Formula  Symmetry  Method  Result
orthorhombic AgPS  Pnma  rev-vdW-DF2  density ρ 4.55 g/cm^3; energy above the convex hull of competing phases 26 meV/atom
rocksalt yttrium monoselenide  Fm-3m  r2SCAN  logarithmic average phonon frequency ω_log in r2SCAN 10.0 meV; clean-limit London penetration depth (r2SCAN) 43 nm; ξ_clean (r²SCAN) 92 nm; relative spread of the superconducting gap Δk across the Fermi surface in r2SCAN 68 %; r2SCAN product λ⟨ω²⟩ of EPC constant and mean square phonon frequency 137 meV²